crystal  space group  functional  remark  direct absorption edge (α = 1 μm⁻¹) [eV]  theoretical energy difference ΔE (absorption onset minus band gap) [eV]  direct absorption edge (α = 10 μm⁻¹) [eV]  absorption coefficient at 589 nm from direct transitions [per μm]  ideal PCE at 0.5 μm absorber thickness (direct transitions only) [%]
CsLiDy2S4  Cmcm, #63  r²SCAN+rVV10 shifted to the HSE06 gap  4f levels left out  3.26  0.43  3.87  0.00  2.4
ZrWMoO8  R3  r²SCAN shifted to the HSE06 gap  -  4.51  0.12  4.71  0.00  0.0
BaCaTa2O7  Immm, #71  r²SCAN shifted to the HSE06 gap  -  4.80  0.94  5.16  0.00  0.0
BaNiMo2O8  R-3, #148  r²SCAN+U shifted to the HSE06 gap  -  4.99  0.21  5.04  0.00  0.0
gittinsite (CaZrSi2O7)  -  r²SCAN shifted to the HSE06 gap  -  6.72  0.13  6.98  0.00  0.0
CaFeP2O7  P21/c, #14  r²SCAN+U shifted to the HSE06 gap  -  5.74  1.62  7.27  0.00  0.0
C24H20AsI  I-4, #82  r²SCAN+rVV10 shifted to the HSE06 gap  -  3.12  0.01  3.55  0.00  3.3
C4H20MnN4O18V6  P-1  r²SCAN+U+rVV10 shifted to the HSE06 gap  -  2.93  0.07  4.58  0.00  5.1
Ba2SeS  R3m  r²SCAN+rVV10 shifted to the HSE06 gap  -  3.24  0.25  3.61  0.00  2.3
Cs2SiO2(OH)2  P-1  r²SCAN shifted to the HSE06 gap  -  6.39  0.81  7.06  0.00  0.0
Ba2PbO3  P-1, #2  r²SCAN shifted to the HSE06 gap  -  3.92  0.28  4.22  0.00  0.1
C5H4CaN2O5  P21/c, #14  r²SCAN+rVV10 shifted to the HSE06 gap  -  3.93  0.19  4.17  0.00  0.1